First-principles data

amorphous InGaZnO4 of low density (4.75 g/cm³), O atom (bonded to 1 In and 2 Ga; 2.92 Å from the defect) at interstitial H (charge -1; as H on metal; nearest metals Zn at 1.7 Å, In at 2.1 Å, Zn at 2.9 Å, In at 2.9 Å and Ga at 3.3 Å)
functional: LAK on r2SCAN geometries
remark: such values missed their lab check; a learned potential made the glass; usually not the lowest form at this charge
¹⁷O quadrupolar coupling constant C_Q: 4.83 MHz